Computed values

compound; symmetry; method; electrons per atom (filled shells, Ag 4d); band centre from the Fermi level (filled shells, Ag 4d) [eV]; electrons per atom (filled shells, Zn 3d); band centre from the Fermi level (filled shells, Zn 3d) [eV]
Ca5Ag12Zn2; C2/m; DFT (r2SCAN); 9.9; -5.05; 10; -7.52